First-principles data

Task: estimate the r²SCAN result for a defect pair of interstitial C and a C antisite on the Si site in 4H-carborundum (No. 186) (4H polytype, charge +2, Cs symmetry, local vibrational mode: the highest of 5, shared by the defect's C and C).
Answer: fraction of the mode's kinetic energy on the other of the two defect C atoms 0.49, KE(C)/KE(mode) for one of the defect's two C atoms 0.48 and polar angle θ of the displacement relative to c (other C of the two in the defect) 55 degrees

Task: estimate the r2SCAN+rVV10 result for the band of the antisymmetric N-H stretch of weakly hydrogen-bonded NH2 bonded to Si (2 modes per cell) at the reacting site after the step N-MoF5* + N2H4 → N-MoF4(NHNH2)* + HF (earlier: MoF6 binds at N-H and loses F as HF; one surface proton had also moved) on β-Si3N4(0001) with 6.0 NH2 and 6.0 NH per nm² (1.5 nm² cell) (remark: not checked against measurements; the product may have lower forms).
Answer: IR intensity per cell from the dynamic dipole normal to the surface 3.8 km/mol

Task: estimate the r2SCAN+rVV10 result for a free-standing (-111) film of 5 cation layers cut from monoclinic (P21/c) Hf0.5Zr0.5O2 (Hf and Zr in alternate planes, with 1 HF taken up on each face per 44 Å² cell) (remark: not checked against measurements; sensitive to the arrangement of H).
Answer: mean bond distance of OH bridging 2 cations on the side with the higher vacuum level 2.17 Å and mean q_Bader of OH bound to 2 cations (face with higher E_vac) -0.68 e

Q: What does PBEsol give for ZrO2:Sn (Pca2₁, Sn on 3.12% of cation sites) (unstressed, one Zr31SnO64 SQS, uniform polarization inversion, polar → tetragonal → reversed polar) (remark: not checked against measurements)?
A: The energy barrier for polarization reversal is 39.2 meV per formula unit, the ΔE between final and initial polarization states, E_final − E_initial, with dopants kept on their original sites is 0.0 meV per formula unit and the ferroelectric polarization P_s along c, half of the total reversal 2P_s is 53.4 μC cm⁻².

Task: estimate the r²SCAN result for interstitial H in amorphous In-Ga oxide (In:Ga = 1:2) (charge -1, as a hydroxyl whose O is bonded to Ga at 2.01 Å, In at 2.20 Å, with the next O 2.42 Å from H) (remark: a learned potential made the glass; this method's wavenumbers just missed their lab check).
Answer: ω(O-H), harmonic stretch 3622 cm-1, oxygen–hydrogen bond length 0.973 Å and net Bader charge of H 0.58 e

Task: estimate the harmonic transition-state theory on optB88-vdW//rev-vdW-DF2 result for the reaction Si(CH3)3(N(C(CH3)(NCH(CH3)2))(CH(CH3)2))* → iPr-amd* + Si(CH3)3* on Co(0001) (iPr-amd: N,N'-diisopropylacetamidinate) (remark: the same calculation in rev-vdW-DF2 missed its lab check on barriers).
Answer: log10 k_fwd (s⁻¹) at 200 °C -6.1, log10 k_fwd (s⁻¹) at 300 °C -3.1, log10 k_fwd (s⁻¹) at 400 °C -1.1, log10(k_rev/s⁻¹) at 300 °C, per site at unit coverages -11.2 and log10 of the reactive sticking coefficient at 300 °C -11.1

Q: What does HSE06-D3(BJ)//r2SCAN+rVV10 give for the reaction GeCl2(g) + Cl* → GeCl3* (insertion in a surface bond) at a surface Si atom on Cl:Si(001)-2×1 (in-plane supercell area of 2.36 nm²) (remark: its k-points omit Γ, so the gap may be too wide)?
A: The calculated thin-slab band gap with surface states for the starting surface is 2.28 eV, the ε_HOMO of the starting slab relative to the vacuum level is -6.70 eV, the energy of the slab's lowest unoccupied state relative to the vacuum level before reaction is -4.42 eV, the calculated transition-state bandgap of the thin slab with surface states included is 2.16 eV and the calculated band gap E_g of the thin slab with its surface states in the product-adsorbed configuration is 2.29 eV.

Q: What does r²SCAN give for oxygen vacancy in TiN(001)/m-HfO2(010)/TiN(001) stack (+7.5 O/nm²) (interface 1, m-HfO2 side, 4.6 Å from the electrode's surface plane, site bonded to 4 Hf, 9.4×10¹³ /cm²) (remark: one site in one model; only metastable here; not checked against measurements)?
A: The defect formation energy at the electrode Fermi level, referenced to O2 molecules is 6.09 eV, the scavenging energy to move this site's O into the electrode (negative if favourable), on an inner site of the electrode's N, which is pushed towards the interface or into it is 5.39 eV, the scavenging energy for moving this site's O into an existing N vacancy in the electrode (negative = favourable) is 0.91 eV and the energy to move O from this site to the nearer interface (negative if favorable) is 3.79 eV.

Task: estimate the ωB97X-D3(BJ) result for the product complex of the gas-phase protolysis Ti(N(CH3)2)4 + NH3 → Ti(N(CH3)2)3(NH2) + HN(CH3)2 (singlet state).
Answer: r(Ti–N) of the scissile bond 2.43 Å, Mayer bond order of the Ti–N bond broken in the reaction 0.24, r(H–N) of the scissile bond 2.89 Å, Mayer bond order of the H–N bond broken in the reaction 0.00, d(Ti–N) for the bond formed by the reaction 1.94 Å and Ti-N MBO (bond formed on reaction) 1.08

Q: What does r2SCAN+rVV10 give for layered hexagonal (held flat) AlN with Sc on 50% of the cation sites, with the dopants filling adjacent basal planes in turn (stress-free, Al24Sc24N48 cell)?
A: The mean Bader charge on Sc atoms is 1.88 e, the mean Bader charge on Al atoms is 2.50 e and the mean Bader charge on N atoms is -2.19 e.

Task: estimate the a mean-field microkinetic model on optB88-vdW//rev-vdW-DF2 (worse than guessing on published processes) result for the CpMo(CO)2(allyl)/HCHO thermal ALD process for Mo on Mo(110) (doses: 10 Pa for 2 s then 100 Pa for 10 s, with 5 s purges) (remark: this model missed its lab check; the precursor already loosens a ligand as it lands; the model has no sink for the precursor's carbon, so any that stays limits growth; saturation is unsure, as dense layers rebuild the surface; no growth of Mo, with solid C favoured; that may be false, as this functional puts deposition too far uphill).
Answer: net Mo loading per cycle at T = 100 °C 0.00 atoms/nm², net Mo loading per cycle at T = 200 °C 0.00 atoms/nm², net Mo loading per cycle at T = 300 °C 0.00 atoms/nm² and net Mo loading per cycle at T = 400 °C 0.00 atoms/nm²

Task: estimate the r²SCAN result for an O atom (bonded to 2 Ga and 1 Zn; 2.72 Å from the defect) at interstitial H (charge +1; as a hydroxyl; nearest metals Zn at 2.5 Å, Ga at 2.7 Å, In at 2.8 Å, Zn at 2.9 Å and Zn at 3.0 Å) in low-density amorphous InGaZnO4 (5.53 g/cm³) (remark: not checked against measurements; a learned potential made the glass; without the cell's charged background, about 0.2 eV higher per unit of positive charge; with the core hole its sign may differ).
Answer: O 1s binding energy shift in the initial-state approximation, relative to the O mean in the pristine film -0.37 eV and O 1s binding energy shift in the initial-state approximation, relative to the same atom without the defect 0.23 eV

Q: What does r2SCAN+rVV10 give for the polar Pca2₁ phase of HfO2 with 18.8 cat.% Ga and compensating vacancies on 4.69% of O sites (relaxed lattice parameters and positions (zero stress), one Hf26Ga6O61 SQS, no configurational averaging) (remark: not checked against measurements)?
A: The K_VRH is 182 GPa and the shear modulus G (VRH) is 87 GPa.

Task: estimate the transition-state theory on rev-vdW-DF2//r2SCAN+rVV10 result for the reaction Hf(NEtMe)4 → HfC12H32N4(H)* (in which the surface's O-H bond parts, with what it took from the surface in brackets; Hf(NEtMe)4 = tetrakis(ethylmethylamido)hafnium) at a full inhibitor layer of (dimethylamino)trimethylsilane (bound by SiMe3(NMe2) + H* → SiC3H9* + C2H7N; 2.5 per nm²), less one molecule per cell, on amorphous HfO2 with 6.7 OH/nm² (supercell area 1.19 nm², p_gas = 10 Pa) (remark: not checked against measurements; crowded by its periodic images; one patch of a glass that a learned potential made; with estimated vibrations).
Answer: common logarithm of the forward reaction rate coefficient (per second, from the adsorbed state) at 250 °C 3.0

Q: What does PBEsol (partly with r2SCAN force constants) + T-matrix and Boltzmann transport give for Sb on Ga's site in zinc-blende GaP (F-43m) (charge +2, no free-carrier scattering, 1e20 defects/cm³) (remark: the same calculation in r2SCAN missed its lab check on dopants that give free carriers; the defect's scattering is probably a little low)?
A: The average inverse phonon lifetime due to defects at 0.5 THz is 0.0082 ns⁻¹, the average inverse phonon lifetime due to defects at 1 THz is 0.16 ns⁻¹, the average inverse phonon lifetime due to defects at 1.5 THz is 1.2 ns⁻¹, the average inverse phonon lifetime due to defects at 2 THz is 7.4 ns⁻¹ and the average inverse phonon lifetime due to defects at 3 THz is 50 ns⁻¹.

Q: What does ωB97M-V/C-PCM//B3LYP-D4 give for the H3PO4-promoted aqueous-phase hydrolysis of the Si-O linkage in the Si(OH)3-OSi(OH)F2 cluster representing SiO2 (microsolvated by 3 extra waters, 1 mol/L etchant, associative route) (remark: this method missed its lab check)?
A: The ΔG‡ at 25 °C (maximum rise in G from the reactants or any prior minimum) is 80.7 kJ mol⁻¹ and the log10 of the pseudo-first-order Eyring rate constant per bond in s⁻¹ at 25 °C and 1 mol/L etchant is -1.3.